r2SCAN+rVV10 gives tetragonal MnGeON [P4/nmm] an average QTAIM charge of Mn of 1.41 e, an average QTAIM charge of Ge of 1.31 e, an average QTAIM charge of O of -1.29 e and an average QTAIM charge of N of -1.43 e.
r²SCAN gives monoclinic Sr₂Ru₂Ge₂N [C2/m] an average QTAIM charge of Sr of 1.39 e, an average QTAIM charge of Ru of -0.23 e, an average QTAIM charge of Ge of -0.55 e and an average QTAIM charge of N of -1.23 e.
r2SCAN+rVV10 predicts that triclinic (C₁₂H₁₄N₂)Br₂ [P-1] has an average QTAIM charge of C of 0.21 e, an average QTAIM charge of H of 0.12 e, an average QTAIM charge of N of -1.34 e and an average QTAIM charge of Br of -0.76 e.
r2SCAN+rVV10 gives triclinic PuSe₂Br₂ [P-1] an average QTAIM charge of Pu of 1.89 e, an average QTAIM charge of Se of -0.34 e and an average QTAIM charge of Br of -0.60 e.
r²SCAN gives monoclinic intermetallic Ba₂Sr₄Pd [P2/m] an average QTAIM charge of Ba of -0.22 e, an average QTAIM charge of Sr of 0.68 e and an average QTAIM charge of Pd of -2.26 e.
r²SCAN predicts that orthorhombic intermetallic SrIrIn₄ [Pmma] has an average QTAIM charge of Sr of 1.35 e, an average QTAIM charge of Ir of -1.43 e and an average QTAIM charge of In of 0.02 e.
r²SCAN gives tetragonal potassium magnesium hydride (K₄Mg₃H₁₀) [I4/mmm] an average QTAIM charge of K of 0.78 e, an average QTAIM charge of Mg of 1.65 e and an average QTAIM charge of H of -0.81 e.
r²SCAN gives tetragonal scandium magnesium iridium boride (Sc₂Mg₂Ir₄B) [I4/mmm] an average QTAIM charge of Sc of 1.67 e, an average QTAIM charge of Mg of 1.60 e, an average QTAIM charge of Ir of -1.60 e and an average QTAIM charge of B of -0.13 e.
r2SCAN+rVV10 predicts that monoclinic Ag(C₈H₆ON₄S)(PF₆) [Cm] has an average QTAIM charge of Ag of 0.71 e, an average QTAIM charge of C of 0.56 e, an average QTAIM charge of P of 3.99 e, an average QTAIM charge of O of -1.31 e, an average QTAIM charge of N of -1.27 e and an average QTAIM charge of H of 0.14 e.
r²SCAN gives Hf5Ge2Si2 [Cmce] an average QTAIM charge of Hf of 1.37 e, an average QTAIM charge of Ge of -1.71 e and an average QTAIM charge of Si of -1.71 e.
r²SCAN gives monoclinic intermetallic MgRh₂Pt₈ [C2/m] an average QTAIM charge of Mg of 1.66 e, an average QTAIM charge of Rh of 0.23 e and an average QTAIM charge of Pt of -0.27 e.
r2SCAN+U predicts that trigonal cobalt manganese platinum oxide (CoMnPtO₆) [P-31c] has an average QTAIM charge of Co of 1.56 e, an average QTAIM charge of Mn of 2.03 e, an average QTAIM charge of Pt of 1.83 e and an average QTAIM charge of O of -0.91 e.
r²SCAN predicts that tetragonal lanthanum nickel zinc arsenide (La₂Ni₃ZnAs₄) [P-4m2] has an average QTAIM charge of La of 1.56 e, an average QTAIM charge of Ni of -0.15 e, an average QTAIM charge of Zn of 0.37 e and an average QTAIM charge of As of -0.76 e.
r2SCAN+U predicts that Ca2ZnPuO6 [P21/c] has an average QTAIM charge of Ca of 1.61 e, an average QTAIM charge of Zn of 1.40 e, an average QTAIM charge of Pu of 2.60 e and an average QTAIM charge of O of -1.20 e.
r²SCAN predicts that Mn6GaGe [P-6m2] has an average QTAIM charge of Mn of 0.23 e, an average QTAIM charge of Ga of -0.53 e and an average QTAIM charge of Ge of -0.85 e.
r²SCAN gives orthorhombic intermetallic Sc₆MnIr₅ [Cmmm] an average QTAIM charge of Sc of 1.60 e, an average QTAIM charge of Mn of -0.15 e and an average QTAIM charge of Ir of -1.89 e.